Calculations on H3PO4 attack on cluster-modeled low-k organosilicate (Si(CH3)2(OH)-OSi(OH)3) in water with Si-O bond rupture (1 M etchant, +3 explicit H2O, direct reaction, no adduct formed) with ωB97M-V/SMD//B3LYP-D4 (remark: this method missed its lab check) yield a gas-phase ΔEel part of the activation Gibbs energy at 25 °C of -47.4 kJ/mol, an implicit solvation term in ΔG‡ (25 °C) of 79.7 kJ/mol, a zero-point correction to the Gibbs free energy barrier at 25 °C of 2.9 kJ/mol, a thermal enthalpy contribution to ΔG‡ at 25 °C of -2.4 kJ/mol and a −TΔS‡ at 25 °C of 61.8 kJ/mol.

Calculations on the TS for the gas-phase reaction of HCl with cyclo[NHSiH2NHSiH2] to give NH2SiH2NHSiH2Cl (singlet path; second reactant: a molecular model of a silazane ring of two Si; surface modeled: silicon nitride) with ωB97X-D3(BJ) yield an imaginary-mode wavenumber (magnitude) of 69 1/cm, a Cl···Si separation in the additional bonding contact between the reactants of 3.08 Å, a Mayer bond order (MBO) of the additional Cl–Si bond linking the reactants of 0.18 and an overall charge on the first reactant's atoms by Hirshfeld (stockholder) partitioning of -0.37 e.

Calculations on O vacancy with added N near the amorphous Al2O3/amorphous InGa3Zn2O8 interface (distance from interface 1 into the amorphous InGa3Zn2O8: 1.1 Å) with HSE06 (remark: one site in one model) yield a total spin magnetization in charge state -1 of 0.00 μ_B, a N–Ga bond length, the shortest bond of the N atom, in charge state -1 of 1.891 Å and an IAO charge of the N atom, charge state -1 of -0.92 e.

Calculations on HF adsorbed on 4H-SiC(000-1) with monolayer H termination of the top C atoms (1.02 intact molecules per nm²) with HSE06-D3//r²SCAN+rVV10 (remark: not checked against measurements) yield an adsorption energy, negative when adsorption is favourable of -0.18 eV.

Calculations on the reaction cyclo[CCHCHCHCHCH]* → cyclo[CCCHCHCHCH]* + H* on Mo(321) with harmonic transition-state theory on RPBE//rev-vdW-DF2 yield a 200 °C forward rate constant, log10(k/s⁻¹) of 9.2, a 300 °C forward rate constant, log10(k/s⁻¹) of 10.0, a 400 °C forward rate constant, log10(k/s⁻¹) of 10.5 and a lg(k_rev/s⁻¹) at 300 °C, site-normalised, unit coverages of 3.5.

With CCSD(T)//ωB97X-D3(BJ), we obtain for the dissociative attachment of a free electron to CHFI2 (gas phase, products CFI2⁻ and H) (remark: not checked against measurements) a thermochemical onset at 0 K of 1.49 eV.

Calculations on the reaction CH3NH* → CH2NH* + H* on Ru(0001) with r²SCAN+rVV10//rev-vdW-DF2 (remark: the same calculation in rev-vdW-DF2 missed its lab check) yield an activation barrier relative to the adsorbed reactant of 0.51 eV.

With ωB97M-V//ωB97X-D3(BJ), we obtain for the gas-phase DEA reaction TaHF2 + e⁻ → TaHF + F⁻ (remark: not checked against measurements; a ground state's spin is unsure) a thermochemical onset at 0 K of 3.60 eV.